PBEsol predicts that TiWCo4 [F-43m] has a spin polarisation near the Fermi level of -11.12 % and a largest on-site spin moment of 0.312 μ_B.
LDA gives As3In6P2Sb [#156] a volume of 22.0 Å³/atom.
PBE gives CaFe2S4 [#141] (under an applied pressure of 6 GPa) (remark: doubtful: the average over energy may be far from the value at the Fermi level itself, and can even change the other way) a mean density of states in a window of roughly ±0.4 eV centred on E_F of 0.535 states/eV per atom.
PBEsol predicts that cubic strontium stannate has a formation enthalpy of -2.12 eV atom⁻¹.
PBE predicts that CuS2Zn [#26] has a formation enthalpy of -0.45 eV atom⁻¹.
PBEsol predicts that AgHgPS3 [#9] has a conduction-band effective mass of 0.46 m_0.
GW (G0W0 from PBE) gives BeF6Pd [#148] (-3.6% biaxial strain parallel to (0001)) a theoretical direct band gap of 3.857 eV.
vdW-DF-cx gives 6H-silicon carbide [#186] (initially P63mc) (remark: doubtful: it includes the strain energy of another functional's geometry) a formation enthalpy of -0.25 eV atom⁻¹. In the lab, it shows a formation enthalpy of -0.338 eV/atom (6H, 298 K).
PBEsol gives Cr2V [#164] a D(E_F) of 1.079 states/eV per atom and a mean carrier speed at the Fermi energy of 3.636 10⁵ m/s.
SevenNet-l3i5 (machine-learned potential) gives B7N6Sb [#119] (remark: without LO-TO splitting) a highest phonon wavenumber at q = 0 (without LO–TO splitting) of 1116 1/cm.
HSE06@PBE predicts that AlGa5N6 [#157] has a theoretical direct band gap of 3.602 eV.
r²SCAN+D3(BJ)-ATM predicts that Mo2SSe3 [P3m1] has a volume of 20.1 Å³/atom.
r2SCAN gives AlBN2 [#38] (under an applied pressure of 0.5 GPa) a conduction-band effective mass of 0.45 m_0.
PBE predicts that C2SiTa [#156] (ordered P3m1 structure with 38% unlike-atom pairs) has a formation enthalpy of 0.04 eV atom⁻¹.
PET-OMat-S (machine-learned potential) predicts that PdRu4Si [#187] has a volume of 14.0 Å³/atom.
PBEsol predicts that AlN4Y3 [#156] has a mass per unit volume of 4.583 g/cm³, a mean nearest-neighbour (NN) spacing of 2.114 Å, a lattice constant a of 3.706 Å, a cell parameter along the c axis of 10.65 Å and an average Y-site bond length (4 nearest neighbors) of 2.226 Å.
AM05 gives Nb [Im-3m] a mean density of states in a window of roughly ±0.2 eV centred on E_F of 1.475 states/eV per atom and a mean carrier speed at the Fermi energy of 5.756 10⁵ m/s.
CHGNet 0.3.0 (machine-learned potential) predicts that NbO6Sr2Ti [#123] has a volume of 13.0 Å³/atom.
PBEsol predicts that O6Pb2SnTi [#99] has a volume of 13.0 Å³/atom.
PBEsol predicts that ordered Zr0.5Ti0.5O2 [#65] (+1% biaxial strain parallel to (001)) has a longest Ti bond length in the first coordination shell of 1.992 Å and a lattice strain perpendicular to the (001) planes of -0.651 %.
HSEsol gives MgS3Se3Zn5 [#6] a theoretical direct band gap of 2.681 eV.
r2SCAN predicts that TiRuNi2Si8 [P2/m] (at 6 GPa) has a lattice constant a of 6.167 Å, a unit cell dimension b of 3.728 Å, a cell parameter along the c axis of 7.420 Å, a mass per unit volume of 4.949 g/cm³, a mean nearest-neighbour (NN) spacing of 2.314 Å and a distance from ruthenium to the closest atom in its first coordination shell of 2.452 Å.
PET-OMat-S (machine-learned potential) gives CdPbSe2 [#156] a C11 of 43.14 GPa, a C12 of 24.85 GPa, a C13 of 27.11 GPa, a C33 of 49.65 GPa and a C44 of -3.83 GPa.
PBE predicts that CsLiTe2 [P63/mmc] (at 1.5 GPa) has a volume of 37.6 Å³/atom.